Computed values

| Crystal | Space group | Functional | Result |
|---|---|---|---|
| Al6Au2Ca2Si3 | I4mm, tetragonal | r²SCAN | formation enthalpy -0.43 eV atom⁻¹ |
| CuFeRhO4 | C2221 | r2SCAN+U | conduction-band effective mass along a 2.1 mₑ; effective electron mass in the c direction 4.6 mₑ; electron effective mass along b 17 mₑ |
| LaYScMg | F-43m | r²SCAN | Re εr at 633 nm wavelength -4.2; imaginary part of the dielectric constant at a wavelength of 633 nm 22 |
| AlGa4Zn3 | R-3m, rhombohedral | r²SCAN | plasma energy ħω_p 10.19 eV; square root of the mean-square Fermi velocity 14.2 ×10⁵ m/s; ρλ 6.95 ×10⁻¹⁶ Ω m²; lowest Drude plasma frequency 10.04 eV; largest intraband plasma frequency 10.48 eV; resistivity–mean free path product along the best axis 6.86 ×10⁻¹⁶ Ω m² |
| Au2Ga2SnSr | P-3m1, trigonal | r²SCAN | average QTAIM atomic volume of Sr 19.4 Å3; average QTAIM atomic volume of Au 27.6 Å3; average QTAIM atomic volume of Ga 19.4 Å3; average QTAIM atomic volume of Sn 22.3 Å3 |
| MnO24P6Sb2V3 | P1, triclinic | r2SCAN+U | opposite-spin valence band edge below the VBM 1.62 eV; absolute difference between majority- and minority-spin CBM energies 0.98 eV |
| GaTi4S8 | F-43m | HSE | maximum magnitude of the atomic-sphere moment μ(Ti) 0.62 Bohr magnetons |
| CdFe2I8Tl | P1, triclinic | r2SCAN+U+rVV10 | energy above the convex hull 94 meV/atom; theoretical density 5.02 g/cc; formation energy per atom including spin-orbit coupling -0.401 eV atom⁻¹ |